Calculated properties

1. BiNbO4 (C2/c): PBEsol hole mass (harmonic mean over directions) 0.690 m_e, shear modulus (Hill average) 55.83 GPa, Young's modulus (Hill average) 148.4 GPa, Poisson's ratio (Hill average) 0.329, longitudinal speed of sound in a polycrystal 5.307 km/s
2. ordered NbW0.5Mo0.5S4 (Pm), Ta substituting for Nb (site 1 of 2), 1 in every 4 substituted: r2SCAN+D3(BJ) lattice constant a 5.651 Å, lattice constant b 3.258 Å, lattice constant c 12.19 Å, mean distance from the doped site to its 6 nearest neighbours 2.447 Å, change in volume per atom 0.082 %
3. InGa2P2Sb (Cm), (010) surface, 4.1 Å film: vdW-DF electron affinity 3.42 eV
4. Fe3Co (P4/nmm), (100) surface, 7.0 Å film: r2SCAN surface energy 2.79 J/m²